First-principles data

Crystal	Symmetry	System	Theory	Calculated VBM–CBM gap [eV]
InGa3PAs3	#160	(11-20) face, 4.0-Å-thick slab	HSEsol+SOC	2.3
WReTe4	#2	2D slab, 1-layer	HSE06+D3(BJ)	0.0
MgZn3STe3	#38	-	HSE	1.4
Tl2PtCl5Br	#107	-	HISS	3.3